{"compound": "Rh", "space_group": "Fm-3m", "system": "free-standing 0.43 nm diameter [111] nanowire, 7 atoms per repeat", "method": "RPBE on rescaled r2SCAN geometries", "remark": "not checked against measurements", "excess energy with respect to bulk at 0 K [eV/atom]": 1.852, "energy relative to bulk, normalised to the nominal surface area (T = 0 K) [J/m2]": 2.27}
{"compound": "TaN", "space_group": "P-6m2", "system": "free-standing 0.73 nm diameter [10-10] nanowire, 20 atoms per repeat, as Ta10N10", "method": "DFT (r2SCAN)", "remark": "not checked against measurements; magnetic here, unlike the bulk, perhaps spuriously", "excess energy with respect to bulk at 0 K [eV/atom]": 1.234, "energy relative to bulk, normalised to the nominal surface area (T = 0 K) [J/m2]": 3.37}
{"compound": "TiN (titanium nitride)", "space_group": "Fm3̄m", "system": "freestanding [110]-oriented nanowire, 0.75 nm in diameter,, 14 atoms per repeat, as Ti7N7", "method": "DFT (r2SCAN)", "remark": "not checked against measurements; magnetic here, unlike the bulk, perhaps spuriously", "excess energy with respect to bulk at 0 K [eV/atom]": 0.892, "energy relative to bulk, normalised to the nominal surface area (T = 0 K) [J/m2]": 2.83}
{"compound": "TiSi₂ (titanium silicide)", "space_group": "Fddd", "system": "substrate-free layer, 0.64 nm thick, parallel to the (001) plane, with a the shortest axis and c the longest, 3 atomic layers", "method": "DFT (r2SCAN)", "remark": "not checked against measurements", "excess energy with respect to bulk at 0 K [eV/atom]": 0.554, "energy relative to bulk, normalised to the nominal surface area (T = 0 K) [J/m2]": 2.03}
{"compound": "TiSi", "space_group": "Pnma", "system": "free-standing 0.91 nm thick (010) film, 5 atomic layers", "method": "RPBE on rescaled r2SCAN geometries", "remark": "not checked against measurements", "excess energy with respect to bulk at 0 K [eV/atom]": 0.357, "energy relative to bulk, normalised to the nominal surface area (T = 0 K) [J/m2]": 1.73}
{"compound": "Ta", "space_group": "Im3̄m", "system": "freestanding [111]-oriented nanowire, 1.24 nm in diameter,, 19 atoms per repeat", "method": "PBEsol on rescaled r2SCAN geometries", "remark": "not checked against measurements", "excess energy with respect to bulk at 0 K [eV/atom]": 0.995, "energy relative to bulk, normalised to the nominal surface area (T = 0 K) [J/m2]": 2.77}
{"compound": "NiSi₂ (nickel silicide)", "space_group": "Fm3̄m", "system": "substrate-free layer, 3.05 nm thick, parallel to the (110) plane, 16 atomic layers", "method": "PBEsol on rescaled r2SCAN geometries", "remark": "not checked against measurements", "excess energy with respect to bulk at 0 K [eV/atom]": 0.071, "energy relative to bulk, normalised to the nominal surface area (T = 0 K) [J/m2]": 1.33}
{"compound": "Cu", "space_group": "Fm3̄m", "system": "freestanding [100]-oriented nanowire, 0.92 nm in diameter,, 21 atoms per repeat", "method": "DFT (r2SCAN)", "remark": "not checked against measurements", "excess energy with respect to bulk at 0 K [eV/atom]": 0.595, "energy relative to bulk, normalised to the nominal surface area (T = 0 K) [J/m2]": 1.93}
{"compound": "Nb", "space_group": "Im3̄m", "system": "substrate-free layer, 0.47 nm thick, parallel to the (110) plane, 2 atomic layers", "method": "DFT (r2SCAN)", "remark": "not checked against measurements", "excess energy with respect to bulk at 0 K [eV/atom]": 1.082, "energy relative to bulk, normalised to the nominal surface area (T = 0 K) [J/m2]": 2.22}
{"compound": "Ag", "space_group": "Fm-3m", "system": "free-standing 0.47 nm thick (111) film, 2 atomic layers", "method": "DFT (r2SCAN)", "remark": "not checked against measurements", "excess energy with respect to bulk at 0 K [eV/atom]": 0.411, "energy relative to bulk, normalised to the nominal surface area (T = 0 K) [J/m2]": 0.90}
{"compound": "Pt-Al compound PtAl", "space_group": "P2₁3", "system": "freestanding [100]-oriented nanowire, 0.87 nm in diameter,, 20 atoms per repeat, as Al10Pt10", "method": "RPBE on rescaled r2SCAN geometries", "remark": "not checked against measurements", "excess energy with respect to bulk at 0 K [eV/atom]": 0.642, "energy relative to bulk, normalised to the nominal surface area (T = 0 K) [J/m2]": 1.50}
{"compound": "RhSi (rhodium silicide)", "space_group": "P2₁3", "system": "substrate-free layer, 0.81 nm thick, parallel to the (111) plane, 12 atomic layers, unlike faces with the top one Rh-terminated and cut 0.81 Å above the next Si layer", "method": "DFT (r2SCAN)", "remark": "not checked against measurements", "excess energy with respect to bulk at 0 K [eV/atom]": 0.395, "energy relative to bulk, normalised to the nominal surface area (T = 0 K) [J/m2]": 2.00}
{"compound": "MoP (molybdenum phosphide)", "space_group": "P6̄m2", "system": "freestanding [0001]-oriented nanowire, 1.18 nm in diameter,, 24 atoms per repeat, as Mo12P12", "method": "DFT (r2SCAN)", "remark": "not checked against measurements", "excess energy with respect to bulk at 0 K [eV/atom]": 0.729, "energy relative to bulk, normalised to the nominal surface area (T = 0 K) [J/m2]": 2.38}
{"compound": "WSi₂ (tungsten silicide)", "space_group": "I4/mmm", "system": "substrate-free layer, 1.19 nm thick, parallel to the (101) plane, 12 atomic layers, both faces Si-terminated and cut 0.99 Å above the next W layer", "method": "RPBE on rescaled r2SCAN geometries", "remark": "not checked against measurements", "excess energy with respect to bulk at 0 K [eV/atom]": 0.283, "energy relative to bulk, normalised to the nominal surface area (T = 0 K) [J/m2]": 1.97}
{"compound": "TaP", "space_group": "I41md", "system": "free-standing 1.24 nm diameter [110] nanowire, 36 atoms per repeat, as Ta18P18", "method": "DFT (r2SCAN)", "remark": "not checked against measurements; partly reconstructed from the ideal cut", "excess energy with respect to bulk at 0 K [eV/atom]": 0.631, "energy relative to bulk, normalised to the nominal surface area (T = 0 K) [J/m2]": 1.99}
{"compound": "Ni-Al compound NiAl", "space_group": "Pm3̄m", "system": "substrate-free layer, 0.41 nm thick, parallel to the (111) plane, 5 atomic layers, both faces Al-terminated", "method": "DFT (r2SCAN)", "remark": "not checked against measurements", "per-atom excess energy E_exc vs. bulk (0 K, extra atoms vs. Al metal) [eV/atom]": 0.550, "0 K surface excess energy per nominal area with a metallic Al reservoir for off-stoichiometric atoms [J/m2]": 1.55}
{"compound": "Pt", "space_group": "Fm3̄m", "system": "freestanding [111]-oriented nanowire, 0.73 nm in diameter,, 19 atoms per repeat", "method": "r2SCAN on rescaled PBEsol geometries", "remark": "not checked against measurements", "excess energy with respect to bulk at 0 K [eV/atom]": 1.100, "energy relative to bulk, normalised to the nominal surface area (T = 0 K) [J/m2]": 2.12}
{"compound": "Ru-Al compound RuAl", "space_group": "Pm3̄m", "system": "substrate-free layer, 1.81 nm thick, parallel to the (111) plane, 21 atomic layers, both faces Al-terminated", "method": "RPBE on rescaled r2SCAN geometries", "remark": "not checked against measurements", "per-atom excess energy E_exc vs. bulk (0 K, extra atoms vs. Al metal) [eV/atom]": 0.159, "0 K surface excess energy per nominal area with a metallic Al reservoir for off-stoichiometric atoms [J/m2]": 1.69}
{"compound": "Al", "space_group": "Fm3̄m", "system": "substrate-free layer, 1.84 nm thick, parallel to the (111) plane, 8 atomic layers", "method": "RPBE on rescaled r2SCAN geometries", "remark": "not checked against measurements", "excess energy with respect to bulk at 0 K [eV/atom]": 0.083, "energy relative to bulk, normalised to the nominal surface area (T = 0 K) [J/m2]": 0.74}
{"compound": "NiSi (nickel silicide)", "space_group": "Pnma", "system": "freestanding [001]-oriented nanowire, 1.26 nm in diameter,, 58 atoms per repeat, as Ni29Si29", "method": "PBEsol on rescaled r2SCAN geometries", "remark": "not checked against measurements; partly reconstructed from the ideal cut", "excess energy with respect to bulk at 0 K [eV/atom]": 0.509, "energy relative to bulk, normalised to the nominal surface area (T = 0 K) [J/m2]": 2.16}
{"compound": "Rh-Al compound RhAl", "space_group": "Pm3̄m", "system": "freestanding [110]-oriented nanowire, 0.57 nm in diameter,, 8 atoms per repeat, as Al4Rh4", "method": "PBEsol on rescaled r2SCAN geometries", "remark": "not checked against measurements", "excess energy with respect to bulk at 0 K [eV/atom]": 1.639, "energy relative to bulk, normalised to the nominal surface area (T = 0 K) [J/m2]": 2.82}
{"compound": "Ir-Al compound IrAl", "space_group": "Pm3̄m", "system": "substrate-free layer, 0.45 nm thick, parallel to the (100) plane, 3 atomic layers, both faces Al-terminated", "method": "DFT (r2SCAN)", "remark": "not checked against measurements", "per-atom excess energy E_exc vs. bulk (0 K, extra atoms vs. Al metal) [eV/atom]": 0.588, "0 K surface excess energy per nominal area with a metallic Al reservoir for off-stoichiometric atoms [J/m2]": 1.58}
{"compound": "Mo", "space_group": "Im-3m", "system": "free-standing 0.45 nm thick (110) film, 2 atomic layers", "method": "RPBE on rescaled r2SCAN geometries", "remark": "not checked against measurements", "excess energy with respect to bulk at 0 K [eV/atom]": 1.117, "energy relative to bulk, normalised to the nominal surface area (T = 0 K) [J/m2]": 2.51}
{"compound": "Co", "space_group": "Fm3̄m", "system": "substrate-free layer, 0.2 nm thick, parallel to the (111) plane, 1 atomic layer", "method": "r2SCAN on rescaled PBEsol geometries", "remark": "not checked against measurements", "excess energy with respect to bulk at 0 K [eV/atom]": 1.660, "energy relative to bulk, normalised to the nominal surface area (T = 0 K) [J/m2]": 2.49}
{"compound": "Os", "space_group": "P63/mmc", "system": "free-standing 1.24 nm diameter [0001] nanowire, 37 atoms per repeat", "method": "PBEsol on rescaled r2SCAN geometries", "remark": "not checked against measurements", "excess energy with respect to bulk at 0 K [eV/atom]": 1.224, "energy relative to bulk, normalised to the nominal surface area (T = 0 K) [J/m2]": 4.35}
{"compound": "PtSi (platinum silicide)", "space_group": "Pnma", "system": "substrate-free layer, 0.72 nm thick, parallel to the (010) plane, 4 atomic layers", "method": "RPBE on rescaled r2SCAN geometries", "remark": "not checked against measurements", "excess energy with respect to bulk at 0 K [eV/atom]": 0.332, "energy relative to bulk, normalised to the nominal surface area (T = 0 K) [J/m2]": 1.25}
{"compound": "Mo₂N (molybdenum nitride)", "space_group": "I4₁/amd", "system": "substrate-free layer, 0.79 nm thick, parallel to the (001) plane, 12 atomic layers", "method": "PBEsol on rescaled r2SCAN geometries", "remark": "not checked against measurements", "excess energy with respect to bulk at 0 K [eV/atom]": 0.360, "energy relative to bulk, normalised to the nominal surface area (T = 0 K) [J/m2]": 1.93}
{"compound": "Co-Al compound CoAl", "space_group": "Pm3̄m", "system": "freestanding [111]-oriented nanowire, 0.42 nm in diameter,, 6 atoms per repeat, as Al3Co3", "method": "DFT (PBEsol)", "remark": "not checked against measurements", "excess energy with respect to bulk at 0 K [eV/atom]": 1.834, "energy relative to bulk, normalised to the nominal surface area (T = 0 K) [J/m2]": 2.74}
{"compound": "TaAs (tantalum arsenide)", "space_group": "I4₁md", "system": "freestanding [110]-oriented nanowire, 0.8 nm in diameter,, 14 atoms per repeat, as Ta7As7", "method": "RPBE on rescaled r2SCAN geometries", "remark": "not checked against measurements; partly reconstructed from the ideal cut", "excess energy with respect to bulk at 0 K [eV/atom]": 0.476, "energy relative to bulk, normalised to the nominal surface area (T = 0 K) [J/m2]": 0.86}
{"compound": "Ir", "space_group": "Fm3̄m", "system": "substrate-free layer, 0.67 nm thick, parallel to the (111) plane, 3 atomic layers", "method": "DFT (r2SCAN)", "remark": "not checked against measurements", "excess energy with respect to bulk at 0 K [eV/atom]": 0.672, "energy relative to bulk, normalised to the nominal surface area (T = 0 K) [J/m2]": 2.51}
{"compound": "ZrN", "space_group": "Fm-3m", "system": "free-standing 0.61 nm diameter [110] nanowire, 8 atoms per repeat, as Zr4N4", "method": "PBEsol on rescaled r2SCAN geometries", "remark": "not checked against measurements", "excess energy with respect to bulk at 0 K [eV/atom]": 1.268, "energy relative to bulk, normalised to the nominal surface area (T = 0 K) [J/m2]": 2.63}
{"compound": "Ru₂Si (ruthenium silicide)", "space_group": "Pnma", "system": "substrate-free layer, 0.44 nm thick, parallel to the (100) plane, 10 atomic layers, both faces Ru-terminated and cut 0.18 Å above the next Si layer", "method": "PBEsol on rescaled r2SCAN geometries", "remark": "not checked against measurements", "formation energy per atom relative to the bulk compound at 0 K (chemical potential of excess atoms taken from silicon in the diamond structure) [eV/atom]": 0.816, "nominal-area surface energy γ (0 K, excess atoms at the chemical potential of bulk Si in the diamond structure) [J/m2]": 2.22}